vacant Si site near the SiO$_{2}$/4H-SiC interface, SiO$_{2}$ on both polar faces, distance 5.8 Å into the 4H-SiC layer from interface 1, 4H-SiC Si-face (0001) / SiO$_{2}$, site with 4 bonds to C by HSE (remark: one site in one model; shallow levels aren't counted; the defect moves or rebonds away from this site) => stable charge with the Fermi level at the VBM of 4H-SiC 2 e, stable charge with the Fermi level at the CBM of 4H-SiC -2 e